freestanding Hf0.5Zr0.5O2 membrane with (100) faces and 6 cation layers, derived from the polar oIII polymorph (Pca2_1), pristine surfaces, 1×2 lateral cell, c-axis polarization, Hf and Zr occupying alternate cation planes / r2SCAN+rVV10 (remark: the same calculation in HSE06 missed its lab check; the k-mesh can miss a band edge) / ionisation energy (from the bulk band edge, polarization's positive face) 7.79 eV / ionisation energy (from the bulk band edge, polarization's negative face) 7.98 eV
unsupported (100) nanosheet comprising 6 cationic layers of orthorhombic Pbcn-HfO2, indices w.r.t. 4.9×5.7×5.2 Å cell, O swapped for 2 F on both sides, 1× per side per 30 Å² / r2SCAN+rVV10 (remark: the same calculation in HSE06 missed its lab check; the k-mesh can miss a band edge) / ionisation energy (from the bulk band edge, mean of both faces) 8.86 eV
a free-standing (100) film of 6 cation layers cut from cubic (Fm-3m) ZrO2, bare, held to its symmetry / r2SCAN+rVV10 (remark: not checked against measurements; keeps its phase only while its symmetry is held; the k-mesh can miss a band edge) / ionisation energy (mean of both faces) 6.97 eV / electron affinity (mean of both faces) 4.25 eV / theoretical band gap (counting any surface states) 2.72 eV